Computed values

## MgNiCr$_{2}$O$_{8}$ (C2/m)
PBEsol results
formation energy: -1.84 eV/atom

## HfSiC$_{2}$ (R3m)
r2SCAN results
remark: doubtful: it includes the strain energy of another functional's geometry
formation energy: -0.17 eV/atom

## SrPd4Pt (Cmmm)
PBE results
formation energy: -0.42 eV/atom

## O3-KCrS$_{2}$
LDA results
remark: doubtful: it includes the strain energy of another functional's geometry
formation energy: -1.07 eV/atom